[DFT (PBEsol)] AlB3P2As2 in P3m1, (11-20) surface, 8.4-Å-thick slab: surface energy σ = 0.68 J m-2
[PBEsol+DMFT] LaNiP in P63/mmc, Zn replacing Ni, on 1 of 12 sublattice sites: largest lasting magnetic moment of any d shell in the paramagnetic regime = 0.055 μ_B, largest instantaneous d-electron local moment = 0.998 μ_B
[hybrid DFT (HSE06)] V5W2Cr in I4/mmm, (100) surface, 10.6 Å film (remark: doubtful: it includes the strain energy of another functional's geometry): surface energy σ = 3.05 J m-2
[DFT (r2SCAN)] MgMnBi2S4Br2 in C2/m, (010) surface, 7.8 Å film (remark: not the ground state): net magnetic moment μ = 0.50 μB/atom
[SevenNet-0 (machine-learned potential)] HfRh6Al5 in Cmmm, (010) surface, 12.6-Å-thick slab: surface energy σ = 1.57 J m-2
[rev-vdW-DF2] W4Sn2Te7SSe4 in P1: E_f = -0.12 eV/atom
[WC] rock-salt tin arsenide in Fm-3m, (110) surface, 16.2-Å-thick slab: near-Fermi-level density of states (DOS, window half-width ≈ 0.2 eV) = 0.428 states/eV per atom
[hybrid DFT (HSE06)] K3BiAs6Se12 in P-3: calculated max. energy gap near EF = 2.157 eV, calculated HOMO-LUMO energy gap ΔEHL = 2.157 eV
[DFT (PBEsol)] SrPb2F6 in Immm, (110) surface, 10.1-Å-thick slab: ionization energy = 6.56 eV
[DFT (PBEsol)] Cd3SnTe4 in Pm-3m: near-Fermi-level density of states (DOS, window half-width ≈ 0.4 eV) = 0.229 states/eV per atom, shear modulus (VRH average) = 25.70 GPa, polycrystalline Young's modulus (Hill) = 66.77 GPa, mixing energy relative to SnTe and CdTe in the Fm-3m structure = -15.87 meV/atom, Poisson's ratio (Voigt–Reuss–Hill average) = 0.299, longitudinal sound velocity vl (polycrystalline) = 3.528 km s⁻¹
[r2SCAN+rVV10] Y3Cu4Zn2 in C2/m, (110) surface, 11.6 Å film: work function Φ = 3.62 eV
[DFT (PBEsol)] α-Sr2VO4 in I4/mmm, In substituting for V, 1 in 5: near-Fermi-level density of states (DOS, window half-width ≈ 0.4 eV) = 0.251 states/eV per atom, spin polarization near the Fermi level = 67.01 %, total spin magnetic moment of the cell = 2.771 μ_B, maximum spin magnetic moment on a single atom = 0.529 μ_B